Simulation summary

Compound & Space group & System & Functional & Result \\
\hline
tetragonal CdAlGaTe$_4$ & I$\bar{4}$ & - & LDA & mean electron effective mass 0.47 electron masses \\
rhombohedral Hf$_3$ZrN$_4$ & R$\bar{3}$m & - & PET-MAD-S 1.6 (machine-learned potential) & lowest optical phonon at the zone centre (negative if imaginary) 89.53 cm⁻¹ \\
Ta2VN3 & P3 & neutral V vacancy (6-fold site), 36-atom cell, from the pure elements & PET-OMAD-S (machine-learned potential) & formation energy 3.42 eV \\
monoclinic TaVSb$_2$O$_{10}$ & Cm & - & GGA-PBEsol & formation energy -1.93 eV per atom \\
wurtzite ZnTe & P6$_3$mc & neutral zinc monovacancy, calculated in a cell of 36 atoms & GGA-PBE & mean outward shift of the defect site's first shell of neighbours -0.150 Å; largest shift of a host atom 0.209 Å \\
trigonal MoTiS$_3$Te & P3m1 & antimony-for-sulfur substitution (site 1 of 3), Sb doping level: 8.33% & LDA & density of states within about 0.4 eV of the Fermi level 0.644 states/eV per atom; net spin moment of the cell 0.001 μB; largest spin moment on one atom 0.000 μB \\
tetragonal Fe$_3$MnPtNi & P4mm & (1 1 0) surface plane, 3.6 Å thick & r²SCAN & density of states within about 0.2 eV of the Fermi level 0.834 states/eV per atom; spin polarisation near the Fermi level -68.54 %; largest spin moment on one atom 3.888 μB \\
trigonal In$_6$As$_5$N & P31m & aluminum-for-indium substitution (site 2 of 3), 1 out of 18 & LDA & calculated gap between filled and empty levels 0.000 eV \\
SnAsSe3 & - & In substituting for Sn in a sheet, 1 in 6 & GGA-PBEsol & substitution energy 0.14 eV \\
trigonal Cu$_2$Al$_3$ & P$\bar{3}$m1 & (10$\bar{1}$1) surface plane, 8.8 Å thick & SevenNet-0 (machine-learned potential) & surface energy 0.81 J/m² \\
SrCd2P2 & P-3m1 & (0001) surface, 14.6 Å film & PW91 & electron affinity 3.41 eV \\
hexagonal-diamond Ge & P6$_3$/mmc & (0001) surface plane, H-terminated 13.2 Å slab & GGA-PBEsol & distance between the film's outermost nuclei other than H 10.63 Å; shortest distance between two atoms other than H 2.444 Å \\